Compound  Space group  Method  Remark  Formation energy referenced to the R3m phases of PbZrS3 and PbZrSe3 [meV per atom]
Pb2Zr2Se5S  Pm  SevenNet-l3i5 (machine-learned potential)  doubtful: it includes the strain energy of another functional's geometry  -4.599